Simulation summary

| formula | system | method | remark | specific resistance of one spin channel alone (spin up) [fΩ m²] | specific resistance of one spin channel alone (spin down) [fΩ m²] |
|---|---|---|---|---|---|
| Mn at the Σ9 (221)[1-10] symmetric tilt grain boundary in bcc Mo | substituting for Mo, 1.12 solute atoms per nm² | PBEsol + Landauer transport | the same calculation in r2SCAN missed its lab check on pure metals' clean boundaries; what a magnetic solute adds depends strongly on the functional; the functionals differ on the solute's moment; may not be converged; its magnetic state is unsure | 1.63 | 1.63 |
| Ru in the core of the Σ13 (431)[-111] STGB in FCC Cu | substituting for Cu, 1.02 solute atoms per nm² | LDA + Landauer transport | the same calculation in r2SCAN missed its lab check on pure metals' clean boundaries; what a magnetic solute adds depends strongly on the functional; the functionals differ on the solute's moment; may not be converged; its magnetic state is unsure | 0.600 | 0.600 |